Simulation summary

## SnCdZn4O6 in R3
PW91 results
remark: doubtful: it includes the strain energy of another functional's geometry
E_f: -1.28 eV atom⁻¹